When ClH3LiP (space group Pc, No. 7) is calculated with r2SCAN+rVV10, the mean atomic volume is 15.2 Å^3/atom. We ran r2SCAN+U on Mn2O6Se (space group P312, No. 149) and found that its mean atomic volume is 10.5 Å^3/atom. When KCuPd2O4 (space group P42/mmc) is calculated with DFT-r2SCAN, the mean atomic volume is 11.6 Å^3/atom. We ran DFT-r2SCAN on O5Sr2W (space group P2_1/m, No. 11) and found that its mean atomic volume is 16.6 Å^3/atom. When Ge2Lu2Sc (space group P4/mbm, No. 127) is calculated with DFT-r2SCAN, the mean atomic volume is 21.5 Å^3/atom. We ran r2SCAN+U on F2H2Mg4Ni3O7 (space group P3m1, No. 156) and found that its mean atomic volume is 9.6 Å^3/atom. We ran DFT-r2SCAN on Co2Ni3Se8Zn3 (space group P-4, No. 81) and found that its mean atomic volume is 21.3 Å^3/atom. When BaBi2Zn (space group I4/mmm, No. 139) is calculated with r2SCAN+rVV10, the mean atomic volume is 31.6 Å^3/atom.